Calculated properties

[r2SCAN+rVV10] NbO in Pm-3m: density of electronic states g(E) within roughly 0.2 eV on either side of the Fermi level = 0.331 states/eV per atom
[LAK] IrCoSi4 in P4/mmm, on the lattice of CoNiSi4: density of electronic states g(E) within roughly 0.2 eV on either side of the Fermi level = 0.269 states/eV per atom